First-principles data

Task: estimate the EAM (force field) result for Fe₉Pt₂Pd (P4/mmm) (remark: without LO-TO splitting).
Answer: highest zone-center phonon frequency 262 cm⁻¹

Task: estimate the DFT (LDA) result for rhombohedral perovskite lanthanum aluminate (uniaxially strained by +2.4% along [11̄00]) (remark: without LO-TO splitting).
Answer: highest zone-center phonon frequency 761 cm⁻¹